DFT results

Formula  Symmetry  System  Theory  Density of states N(E) averaged over approximately EF ± 0.4 eV [states/eV per atom]
tetragonal Ag9AlZn2  P4/mmm, #123  -  r2SCAN+D3(BJ)-ATM+SOC  0.283
trigonal In3Mg2Pd4  P-3m1, #164  Ni-for-Pd substitution (14-fold site), sublattice concentration 1/16  hybrid DFT (HSE06)  0.292